{"formula": "Hf₂TaS₃Se₃", "sg": "#156", "case": "neutral S-on-Hf antisite defect (SHf) (site 1 of 2), 36 atoms/cell", "xc": "HISS", "electronic DOS in a window of about ±0.4 eV centered on the Fermi energy [states/eV per atom]": 0.186}
{"formula": "IrPdNi₂Si₂", "sg": "#99", "case": "neutral Ni-site vacancy (VNi), 24 atoms/cell", "xc": "r²SCAN", "average outward displacement of the defect's nearest neighbors [angstrom]": -0.051, "max. displacement of host atoms [angstrom]": 0.142}
{"formula": "TiHfZr₇", "sg": "#187", "xc": "PET-OMAD-S (machine-learned potential)", "vt (polycrystal) [km/s]": 2.261, "elastic Debye temperature θD [K]": 271.6}
{"formula": "Sn₃GeO₈", "sg": "#8", "case": "neutral O-site vacancy (VO) (site 5 of 8), 36 atoms per supercell, pure elements as reference", "xc": "MACE-MPA-0 (machine-learned potential)", "E_form [eV]": 3.8}
{"formula": "corundum-type indium(III) oxide", "sg": "#167", "case": "Fe-for-In substitution (FeIn), 1 of 16 replaced", "xc": "r2SCAN+rVV10", "net spin magnetisation per cell [μ_B]": 5, "largest local magnetic moment (spin contribution) [μ_B]": 4.038}
{"formula": "MoCoGe4", "sg": "Pmc21", "case": "neutral Mo interstitial, 24-atom cell", "xc": "r2SCAN+rVV10", "electronic DOS in a window of about ±0.4 eV centered on the Fermi energy [states/eV per atom]": 0.372}
{"formula": "Ta₈In₂SnPbC₄", "sg": "#44", "xc": "r²SCAN", "formation energy from the elements [eV per atom]": -0.4}
{"formula": "(112̄0)-oriented BeHgS₂ surface", "sg": "#160", "case": "t_film = 7.5 Å", "xc": "HSE12", "valence band maximum below the vacuum level [eV]": 6.6}